DFT-r2SCAN predicts that an O atom (bonded to 1 Ga and 3 Zn; 3.38 Å from the defect) at an O vacancy (charge 0; the missing O was bonded to 1 Ga and 3 Zn; nearest metals Zn at 1.6 Å, Zn at 1.7 Å, Ga at 1.8 Å, Zn at 2.3 Å and Zn at 3.5 Å) in amorphous gallium zinc oxide with an atomic Ga:Zn ratio of 1:2 (remark: not checked against measurements; a learned potential made the glass; with the core hole its sign may differ) has an initial-state ΔBE(O 1s) vs. the O mean in the defect-free film of 0.04 eV and an O 1s binding energy shift in the initial-state approximation, relative to the same atom without the defect of -0.05 eV.
DFT-r2SCAN predicts that an O atom (bonded to 3 Ga; to 3 Ga and 1 Zn without the defect; 1.65 Å from the defect) at interstitial H (charge -1; as a hydroxyl; nearest metals Ga at 2.3 Å, Ga at 2.5 Å, Ga at 2.5 Å, Ga at 2.6 Å and Ga at 2.7 Å) in amorphous In-Ga-Zn oxide (In:Ga:Zn = 1:4:1) (remark: not checked against measurements; a learned potential made the glass; it may ionize in a larger cell; metals trap two of the electrons, and in HSE06 such forms are almost never as stable as charge +1; without the cell's charged background, about 0.2 eV higher per unit of positive charge; with the core hole its sign may differ) has an initial-state ΔBE(O 1s) vs. the O mean in the defect-free film of 0.26 eV and an O 1s binding energy shift in the initial-state approximation, relative to the same atom without the defect of 0.41 eV.
DFT-r2SCAN gives an O atom (bonded to 1 In and 3 Zn; 3.57 Å from the defect) at interstitial H (charge +1; as a hydroxyl; nearest metals Zn at 2.4 Å, Zn at 2.4 Å, Zn at 2.5 Å, Zn at 2.5 Å and In at 3.0 Å) in amorphous In-Zn oxide (In:Zn = 1:3) (remark: not checked against measurements; a learned potential made the glass; includes a lasting rearrangement of the glass; without the cell's charged background, about 0.2 eV higher per unit of positive charge; with the core hole its sign may differ) an initial-state ΔBE(O 1s) vs. the O mean in the defect-free film of -0.25 eV and an O 1s binding energy shift in the initial-state approximation, relative to the same atom without the defect of -0.35 eV.
DFT-r2SCAN predicts that an O atom (bonded to 1 In and 2 Ga; 2.95 Å from the defect) at an O vacancy with one H 3.4 Å away (charge -1; as H on metal; the missing O was bonded to 1 Ga and 3 Zn; the metals nearest to the vacant site are Zn at 1.5 Å, Ga at 1.6 Å, Zn at 2.8 Å, Zn at 3.3 Å and Zn at 3.4 Å) in non-crystalline In–Ga–Zn oxide with [In]:[Ga]:[Zn] = 1:1:2 (remark: not checked against measurements; a learned potential made the glass; metals trap two of the electrons, and in HSE06 such forms are almost never as stable as charge +1; without the cell's charged background, about 0.2 eV higher per unit of positive charge; with the core hole its sign may differ) has an initial-state ΔBE(O 1s) vs. the O mean in the defect-free film of 0.51 eV and an O 1s binding energy shift in the initial-state approximation, relative to the same atom without the defect of 0.25 eV.
DFT-r2SCAN predicts that an O atom (bonded to 1 In and 2 Ga; 2.90 Å from the defect) at an O vacancy (charge +2; the missing O was bonded to 3 Ga; nearest metals Ga at 1.7 Å, Ga at 2.1 Å, Ga at 2.2 Å, Ga at 2.5 Å and Ga at 3.3 Å) in amorphous indium gallium oxide with an atomic In:Ga ratio of 1:5 (remark: not checked against measurements; a learned potential made the glass; without the cell's charged background, about 0.2 eV higher per unit of positive charge; with the core hole its sign may differ) has an initial-state ΔBE(O 1s) vs. the O mean in the defect-free film of 0.37 eV and an O 1s binding energy shift in the initial-state approximation, relative to the same atom without the defect of 0.44 eV.
DFT-r2SCAN predicts that an O atom (bonded to 2 In and 2 Ga; 2.90 Å from the defect) at an O vacancy holding one H (charge -1; as H on metal; the missing O was bonded to 1 In and 2 Ga; nearest metals Ga at 1.7 Å, Ga at 1.9 Å, In at 1.9 Å, In at 3.2 Å and In at 3.3 Å) in amorphous indium gallium oxide with an atomic In:Ga ratio of 2:1 (remark: not checked against measurements; a learned potential made the glass; it may ionize in a larger cell; metals trap two of the electrons, and in HSE06 such forms are almost never as stable as charge +1; without the cell's charged background, about 0.2 eV higher per unit of positive charge; with the core hole its sign may differ) has an initial-state ΔBE(O 1s) vs. the O mean in the defect-free film of 0.01 eV and an O 1s binding energy shift in the initial-state approximation, relative to the same atom without the defect of 0.17 eV.
DFT-r2SCAN predicts that an O atom (bonded to 4 In; 2.85 Å from the defect) at an O vacancy holding one H (charge +1; as H on metal; the missing O was bonded to 3 In and 1 Ga; nearest metals In at 2.0 Å, In at 2.4 Å, Ga at 2.5 Å, In at 2.6 Å and In at 2.8 Å) in amorphous indium gallium oxide with an atomic In:Ga ratio of 3:1 (remark: not checked against measurements; a learned potential made the glass; includes a lasting rearrangement of the glass; without the cell's charged background, about 0.2 eV higher per unit of positive charge; with the core hole its sign may differ) has an initial-state ΔBE(O 1s) vs. the O mean in the defect-free film of -0.08 eV and an O 1s binding energy shift in the initial-state approximation, relative to the same atom without the defect of 0.24 eV.
DFT-r2SCAN predicts that an O atom (bonded to 1 In, 1 Ga and 2 Zn; 3.13 Å from the defect) at an O vacancy holding one H (charge -1; as H on metal; the missing O was bonded to 3 In; nearest metals In at 1.7 Å, In at 1.8 Å, In at 2.2 Å, Zn at 3.1 Å and In at 3.2 Å) in amorphous InGaZnO₄ (a-InGaZnO₄) (remark: not checked against measurements; a learned potential made the glass; it may ionize in a larger cell; metals trap two of the electrons, and in HSE06 such forms are almost never as stable as charge +1; without the cell's charged background, about 0.2 eV higher per unit of positive charge; with the core hole its sign may differ) has an initial-state ΔBE(O 1s) vs. the O mean in the defect-free film of 0.10 eV and an O 1s binding energy shift in the initial-state approximation, relative to the same atom without the defect of -0.28 eV.
DFT-r2SCAN gives an O atom (bonded to 3 Ga; 2.78 Å from the defect) at interstitial H (charge +1; as a hydroxyl; nearest metals Ga at 2.4 Å, Zn at 2.5 Å, Ga at 2.6 Å, Ga at 3.0 Å and Ga at 3.1 Å) in amorphous gallium zinc oxide with an atomic Ga:Zn ratio of 2:1 (remark: not checked against measurements; a learned potential made the glass; without the cell's charged background, about 0.2 eV higher per unit of positive charge; with the core hole its sign may differ) an initial-state ΔBE(O 1s) vs. the O mean in the defect-free film of 0.13 eV and an O 1s binding energy shift in the initial-state approximation, relative to the same atom without the defect of 0.06 eV.
DFT-r2SCAN gives an O atom (bonded to 1 Ga and 2 Zn; 3.40 Å from the defect) at an O vacancy (charge 0; the missing O was bonded to 2 Ga and 1 Zn; nearest metals Ga at 1.3 Å, Ga at 1.5 Å, Zn at 2.6 Å, Zn at 3.1 Å and Zn at 3.1 Å) in amorphous gallium zinc oxide with an atomic Ga:Zn ratio of 1:5 (remark: not checked against measurements; a learned potential made the glass; with the core hole its sign may differ) an initial-state ΔBE(O 1s) vs. the O mean in the defect-free film of -0.24 eV and an O 1s binding energy shift in the initial-state approximation, relative to the same atom without the defect of -0.04 eV.
DFT-r2SCAN predicts that an O atom (neighbours Ga at 1.81 Å (which has 4 O), Zn at 1.89 Å (4 O), Ga at 1.90 Å (3 O); 2.96 Å from the defect) at an O vacancy (charge 0; the missing O was bonded to 1 Ga and 2 Zn; nearest metals Ga at 1.5 Å, Zn at 1.8 Å, Zn at 2.1 Å, Ga at 2.8 Å and Ga at 3.3 Å) in amorphous gallium zinc oxide with an atomic Ga:Zn ratio of 1:1 (remark: not checked against measurements; a learned potential made the glass; with the core hole its sign may differ) has an initial-state ΔBE(O 1s) vs. the O mean in the defect-free film of 0.03 eV and an O 1s binding energy shift in the initial-state approximation, relative to the same atom without the defect of -0.36 eV.